We ran r²SCAN on Ti-doped ZnO (P63mc, 6.25% of Zn sites substituted, 2.6×10²¹ cm⁻³) (neutral dopant array, unrelaxed cell (undoped r2SCAN lattice), site symmetry m, SOC off) (remark: not checked against measurements; another form is close in energy, and other methods may prefer it) and found that its total spin moment per impurity is 1 μ_B, its μ(Ti) is 0.87 μ_B and its contribution of Ti's neighbours to the magnetic moment is 0.00 μ_B.
We ran r²SCAN on InGaZnO4 (R3m) with Mn on 11.1% of the In sites (1.4×10²¹ cm⁻³) (crystal with Ga and Zn in separate layers, periodic array of neutral dopants, at the undoped r2SCAN lattice, site symmetry m) (remark: not checked against measurements) and found that its total spin moment per impurity is 4 μ_B.
When ZnSe (F-43m) with In on 6.25% of the Zn sites (1.4×10²¹ cm⁻³) (periodic array of neutral dopants, at the undoped r2SCAN lattice, no spin-orbit coupling) is calculated with r²SCAN (remark: not checked against measurements; its carriers are neither clearly free nor bound), the total spin moment per impurity is 0.86 μ_B, the μ(In) is 0.26 μ_B and the contribution of In's neighbours to the magnetic moment is 0.31 μ_B.
When substitutionally As-doped HfS₂ (P-3m1, 5.56% of S sites, 1.7×10²¹ cm⁻³) (ordered uncharged dopants in a bulk layered crystal, r2SCAN+rVV10-optimized lattice of the undoped material, spin-orbit effects ignored) is calculated with HSE06 on r2SCAN+rVV10 geometries (remark: not checked against measurements), the total spin moment per impurity is 1 μ_B, the μ(As) is 0.29 μ_B and the contribution of As's neighbours to the magnetic moment is 0.08 μ_B.
When GaAs (F-43m) with Zr on 6.25% of the Ga sites (1.4×10²¹ cm⁻³) (periodic array of neutral dopants, at the undoped r2SCAN lattice, no spin-orbit coupling) is calculated with LAK on r2SCAN geometries (remark: not checked against measurements), the total spin moment per impurity is 1 μ_B, the μ(Zr) is 0.54 μ_B and the contribution of Zr's neighbours to the magnetic moment is -0.06 μ_B.
When 4H-SiC (space group P6₃mc) in which V replaces 2.78% of the C atoms (1.3×10²¹ cm⁻³) (neutral dopants in a periodic supercell, hexagonal site with 4 Si neighbours, lattice fixed at the undoped host's r2SCAN values, site symmetry m, without spin-orbit coupling) is calculated with LAK on r2SCAN geometries (remark: not checked against measurements; another form is close in energy, and other methods may prefer it), the total spin moment per impurity is 1 μ_B, the μ(V) is 0.80 μ_B and the contribution of V's neighbours to the magnetic moment is -0.02 μ_B.
When 4H-SiC (P63mc) with Zn on 2.78% of the Si sites (1.3×10²¹ cm⁻³) (periodic array of neutral dopants, site beside 4 C (hexagonal), at the undoped r2SCAN lattice, site symmetry 3m, no spin-orbit coupling) is calculated with r²SCAN (remark: not checked against measurements; another form is close in energy, and other methods may prefer it), the total spin moment per impurity is 1.93 μ_B, the μ(Zn) is 0.17 μ_B and the contribution of Zn's neighbours to the magnetic moment is 0.66 μ_B.
When AlSb (F-43m) with 6.25% of the Sb atoms replaced by O (1.1×10²¹ cm⁻³) (neutral dopants in periodic images, cell of undoped host at r2SCAN+rVV10, 3m, no SOC) is calculated with LAK on r2SCAN geometries (remark: not checked against measurements), the total spin moment per impurity is 1 μ_B, the μ(O) is 0.05 μ_B and the contribution of O's neighbours to the magnetic moment is 0.17 μ_B.
We ran HSE06 on r2SCAN geometries on α-Ga₂O₃:Ta (R-3c) with Ta_Ga on 6.25% of Ga sites, 2.6×10²¹ cm⁻³ (periodic dopants in the neutral charge state, lattice vectors of the r2SCAN-relaxed undoped host, spin-orbit effects omitted) (remark: not checked against measurements; dopant states pin the Fermi level, so the carrier count is an estimate) and found that its total spin moment per impurity is 1.93 μ_B, its μ(Ta) is 1.36 μ_B and its contribution of Ta's neighbours to the magnetic moment is 0.02 μ_B.
We ran HSE06 on r2SCAN geometries on Mo-doped MgZnO₂ (Pmc2₁), 12.5% Mo_Mg, 2.6×10²¹ cm⁻³ (ordered alloy, periodic array of neutral dopants, at the undoped r2SCAN lattice, site symmetry 1, no spin-orbit coupling) (remark: not checked against measurements; the host is distorted throughout the cell; another form is close in energy, and other methods may prefer it) and found that its total spin moment per impurity is 2 μ_B, its μ(Mo) is 1.67 μ_B and its contribution of Mo's neighbours to the magnetic moment is 0.13 μ_B.
When gallium-doped cubic ZnS (space group F-43m), 6.25% Zn-site substitution, 1.6×10²¹ cm⁻³ (periodic dopants in the neutral charge state, lattice vectors of the r2SCAN-relaxed undoped host, spin-orbit effects omitted) is calculated with HSE06 on r2SCAN geometries (remark: not checked against measurements), the total spin moment per impurity is 1 μ_B, the μ(Ga) is 0.31 μ_B and the contribution of Ga's neighbours to the magnetic moment is 0.36 μ_B.
We ran TASK on r2SCAN geometries on 4H-SiC (space group P6₃mc) in which Zn replaces 2.78% of the C atoms (1.3×10²¹ cm⁻³) (ordered array of neutral impurities on hexagonal (h) sites, 4 nearest-neighbor Si, pure host's r2SCAN lattice, local symmetry 3m, spin-orbit coupling neglected) (remark: not checked against measurements; another form is close in energy, and other methods may prefer it) and found that its total spin moment per impurity is 0.22 μ_B, its μ(Zn) is 0.04 μ_B and its contribution of Zn's neighbours to the magnetic moment is 0.05 μ_B.
We ran LAK on r2SCAN geometries on α-Ga₂O₃:W (R-3c) with W_Ga on 6.25% of Ga sites, 2.6×10²¹ cm⁻³ (periodic dopants in the neutral charge state, lattice vectors of the r2SCAN-relaxed undoped host, spin-orbit effects omitted) (remark: not checked against measurements) and found that its total spin moment per impurity is 3 μ_B, its μ(W) is 2.31 μ_B and its contribution of W's neighbours to the magnetic moment is 0.14 μ_B.
We ran LAK on r2SCAN+rVV10 geometries on WS₂ (2H polytype, P63/mmc) containing 3.7×10²⁰ Cl atoms per cm³ on 1% of its S lattice sites (bulk van der Waals crystal, ordered neutral dopants, lattice fixed at undoped-host r2SCAN+rVV10 values, m (Cs) site, without spin-orbit coupling) (remark: not checked against measurements; another form is close in energy, and other methods may prefer it) and found that its total spin moment per impurity is 1 μ_B, its μ(Cl) is 0.08 μ_B and its contribution of Cl's neighbours to the magnetic moment is 0.79 μ_B.
We ran r²SCAN on Ge (Fd-3m) substitutionally doped with 1.4×10²¹ cm⁻³ V (3.12 at.%) (periodic neutral impurities, r2SCAN lattice of the undoped host, spin-orbit coupling neglected, conduction band minimum taken at the L point) (remark: not checked against measurements) and found that its total spin moment per impurity is 2.18 μ_B, its μ(V) is 2.09 μ_B and its contribution of V's neighbours to the magnetic moment is -0.14 μ_B.
We ran LAK on r2SCAN geometries on 4H-SiC (space group P6₃mc) in which Tl replaces 2.78% of the C atoms (1.3×10²¹ cm⁻³) (ordered array of neutral impurities on hexagonal (h) sites, 4 nearest-neighbor Si, pure host's r2SCAN lattice, local symmetry 3m, spin-orbit coupling neglected) (remark: not checked against measurements; another form is close in energy, and other methods may prefer it) and found that its total spin moment per impurity is 0.94 μ_B, its μ(Tl) is 0.21 μ_B and its contribution of Tl's neighbours to the magnetic moment is 0.17 μ_B.
When 3C-SiC (F-43m) containing 3.0×10²¹ cm⁻³ of substitutional Cd_Si (6.25% of the Si sublattice) (periodic dopants in the neutral charge state, lattice vectors of the r2SCAN-relaxed undoped host, spin-orbit effects omitted) is calculated with LAK on r2SCAN geometries (remark: not checked against measurements; its carriers are neither clearly free nor bound), the total spin moment per impurity is 2 μ_B, the μ(Cd) is 0.21 μ_B and the contribution of Cd's neighbours to the magnetic moment is 0.72 μ_B.
We ran TASK on r2SCAN geometries on substitutionally Mo-doped MgZnO₂ (Pmc21), Mo_Zn on 3.12% of the Zn sites, 6.6×10²⁰ cm⁻³ (ordered alloy, periodic array of neutral dopants, at the undoped r2SCAN lattice, site symmetry 1, no spin-orbit coupling) (remark: not checked against measurements; another form is close in energy, and other methods may prefer it; its carriers are neither clearly free nor bound) and found that its total spin moment per impurity is 3.45 μ_B, its μ(Mo) is 2.71 μ_B and its contribution of Mo's neighbours to the magnetic moment is 0.11 μ_B.
We ran LAK on r2SCAN geometries on AlP:Si (F-43m, N_Si = 7.6×10²⁰ cm⁻³, 3.12% of P sites) (non-SOC calculation, ordered array of charge-neutral dopants, undoped r2SCAN cell parameters, dopant point group -43m) (remark: not checked against measurements; another form is close in energy, and other methods may prefer it; its carriers are neither clearly free nor bound) and found that its total spin moment per impurity is 0.98 μ_B, its μ(Si) is 0.14 μ_B and its contribution of Si's neighbours to the magnetic moment is 0.07 μ_B.
When InGaZnO₄ (space group R3m) doped with 1.4×10²¹ cm⁻³ Te on 11.1% of the Ga sites (periodically doped crystal, Ga and Zn segregated by layer, neutral dopants in a C_s configuration, cell held at the pristine r2SCAN size and shape, no spin-orbit interaction) is calculated with HSE06 on r2SCAN geometries (remark: not checked against measurements; another form is close in energy, and other methods may prefer it), the total spin moment per impurity is 1 μ_B, the μ(Te) is 0.51 μ_B and the contribution of Te's neighbours to the magnetic moment is 0.25 μ_B.
We ran TASK on r2SCAN+rVV10 geometries on WSe₂ (2H polytype, P63/mmc) containing 6.7×10²⁰ Ti atoms per cm³ on 4.17% of its W lattice sites (ordered uncharged dopants in a bulk layered crystal, r2SCAN+rVV10-optimized lattice of the undoped material, spin-orbit effects ignored) (remark: not checked against measurements; its carriers are neither clearly free nor bound) and found that its total spin moment per impurity is 1.18 μ_B, its μ(Ti) is 0.27 μ_B and its contribution of Ti's neighbours to the magnetic moment is -0.03 μ_B.
When MoTe₂ (2H polytype, P63/mmc) containing 4.1×10²⁰ Re atoms per cm³ on 3.12% of its Mo lattice sites (bulk, supercell with neutral dopants, fixed undoped r2SCAN+rVV10 lattice, Wyckoff site symmetry mm2, spin-orbit coupling omitted) is calculated with LAK on r2SCAN+rVV10 geometries (remark: not checked against measurements; another form is close in energy, and other methods may prefer it), the total spin moment per impurity is 1 μ_B, the μ(Re) is 0.71 μ_B and the contribution of Re's neighbours to the magnetic moment is -0.05 μ_B.
We ran r²SCAN on diamond (Fd-3m) with Ga on 0.781% of the C sites (1.4×10²¹ cm⁻³) (periodic array of neutral dopants, at the undoped r2SCAN lattice, no spin-orbit coupling) (remark: not checked against measurements; its carriers are neither clearly free nor bound) and found that its total spin moment per impurity is 0.61 μ_B, its μ(Ga) is 0.09 μ_B and its contribution of Ga's neighbours to the magnetic moment is 0.18 μ_B.
We ran TASK on r2SCAN geometries on SiGe (F-43m) with 6.25% of the Si atoms replaced by Mn (1.5×10²¹ cm⁻³) (atomically ordered alloy, neutral dopants on a regular lattice, r2SCAN cell of the dopant-free crystal, SOC off) (remark: not checked against measurements; its carriers are neither clearly free nor bound) and found that its total spin moment per impurity is 3.02 μ_B, its μ(Mn) is 3.94 μ_B and its contribution of Mn's neighbours to the magnetic moment is -0.57 μ_B.
We ran r²SCAN on MgZnO2 (Pmc21) with Ce on 12.5% of the Mg sites (2.6×10²¹ cm⁻³) (ordered alloy, periodic array of neutral dopants, at the undoped r2SCAN lattice, no spin-orbit coupling) (remark: not checked against measurements) and found that its total spin moment per impurity is 1.1 μ_B, its μ(Ce) is 0.92 μ_B and its contribution of Ce's neighbours to the magnetic moment is -0.03 μ_B.
We ran TASK on r2SCAN geometries on ZnSe:Sb (F-43m, N_Sb = 6.9×10²⁰ cm⁻³, 3.12% of Se sites) (non-SOC calculation, ordered array of charge-neutral dopants, undoped r2SCAN cell parameters, dopant point group -43m) (remark: not checked against measurements; another form is close in energy, and other methods may prefer it; its carriers are neither clearly free nor bound) and found that its total spin moment per impurity is 1 μ_B, its μ(Sb) is 0.32 μ_B and its contribution of Sb's neighbours to the magnetic moment is 0.10 μ_B.
When MoTe₂ (2H polytype, P63/mmc) containing 5.4×10²⁰ I atoms per cm³ on 2.08% of its Te lattice sites (ordered uncharged dopants in a bulk layered crystal, r2SCAN+rVV10-optimized lattice of the undoped material, spin-orbit effects ignored) is calculated with LAK on r2SCAN+rVV10 geometries (remark: not checked against measurements), the total spin moment per impurity is 0.78 μ_B, the μ(I) is 0.01 μ_B and the contribution of I's neighbours to the magnetic moment is 0.87 μ_B.
When cubic BN (F-43m) with Cd on 6.25% of the B sites (5.3×10²¹ cm⁻³) (periodic array of neutral dopants, at the undoped r2SCAN lattice, no spin-orbit coupling) is calculated with HSE06 on r2SCAN geometries (remark: not checked against measurements; its carriers are neither clearly free nor bound), the total spin moment per impurity is 1 μ_B, the μ(Cd) is 0.13 μ_B and the contribution of Cd's neighbours to the magnetic moment is 0.49 μ_B.